DFT results

Pca2₁ ZrO2, (011)-oriented film, -1% biaxial strain by DFT (LDA) (remark: not checked against measurements) → mean static permittivity (at fixed strain) 23.9, static permittivity normal to the film (at fixed strain) 25.6, mean optical permittivity 5.51, static permittivity along the long axis a (at fixed strain) 20.6, static permittivity along b (at fixed strain) 26.2, static permittivity along the polar axis c (at fixed strain) 25.0